Calculated properties

Compound	Case	Theory	Remark	Result
amorphous SiBCN with 8% H (modelled as Si28B24N54C8H10)	reaction B-N + HF → B-F + H-N of one molecule with one B-N bond, at one 1.44 Å bond picked for a low transition state, with the attacked B bonded to 3 N, and the leaving N to 1 H, 1 B and 1 Si at angles of 116° and 118° to the bond	r²SCAN on r²SCAN+rVV10 geometries	the same calculation in r2SCAN+rVV10 missed its lab check on reaction energies; the glass is a bond-switching model; this glass's gap and easiest reactions may be those of defects; the attacked bond doesn't fully break	reaction energy (from the free gas and the empty glass, negative if favourable) -0.90 eV
oxygen vacancy in amorphous In–Ga–O (In:Ga = 1:5)	180-atom sample no. 5	DD-PBE0 + transition-state theory with r²SCAN prefactors	a learned potential made the glass; not checked against measurements	activation energy of the defect's diffusivity (charge +2, 100 to 400 °C) 1.55 eV; log10 of the diffusivity's Arrhenius prefactor in cm²/s (charge +2, 100 to 400 °C) -0.9
a-InGaZnO₄ (cooling rate 270 K/ps)	O atom (bonded to 2 Ga and 1 Zn; 3.23 Å from the defect) at an O vacancy holding one H (charge +1; as H on metal; the missing O was bonded to 1 In and 3 Zn; nearest metals Zn at 1.9 Å, Zn at 1.9 Å, Zn at 2.3 Å, In at 2.4 Å and Ga at 3.6 Å)	DFT-r2SCAN	not checked against measurements; a learned potential made the glass; without the cell's charged background, about 0.2 eV higher per unit of positive charge; with the core hole its sign may differ	initial-state O 1s binding-energy shift (relative to its element's mean in the defect-free film) 0.36 eV; initial-state O 1s binding-energy shift (relative to the same atom without the defect) 0.15 eV
clean RuAl(110)	intact adsorbed SiF2, coverage 1.00 per nm²	r²SCAN on r²SCAN+rVV10 geometries	-	work function with the adsorbate 5.39 eV